DFT results

We ran LAK on monoclinic AlSc2YN4 (space group No. 10) and found that its orientationally averaged effective hole mass (harmonic average) is 0.382 m_e.

When a nanosheet of monoclinic ordered W0.25Mo0.75S2 (space group No. 8) (1 layer) is calculated with r²SCAN+D3(BJ) (remark: doubtful), the orientationally averaged effective hole mass (harmonic average) is 2.797 m_e.

When a nanosheet of rhombohedral InSe (indium monoselenide) (space group No. 160) (1 layer) is calculated with PBE+D3(BJ), the orientationally averaged effective hole mass (harmonic average) is 4.774 m_e.

When monoclinic ZnCd4Se3S2 (space group No. 8) is calculated with PW91, the orientationally averaged effective hole mass (harmonic average) is 0.222 m_e and the mixing enthalpy with respect to Cm Cd4ZnS5 and Cm Cd4ZnSe5 is 7.669 meV per atom.

We ran GGA-PBE on monoclinic NbTaAl2O8 (space group No. 8) (remark: doubtful) and found that its orientationally averaged effective hole mass (harmonic average) is 1.240 m_e.

We ran r²SCAN on monoclinic ordered Sc0.8In0.2N (space group No. 12) and found that its orientationally averaged effective hole mass (harmonic average) is 0.546 m_e.

When a nanosheet of monoclinic HfSSe (space group No. 12) (3 layers) is calculated with r²SCAN+D3(BJ), the orientationally averaged effective hole mass (harmonic average) is 0.227 m_e.

We ran LDA on trigonal WRb4SeO6 (space group No. 143) (remark: doubtful) and found that its orientationally averaged effective hole mass (harmonic average) is 1.687 m_e.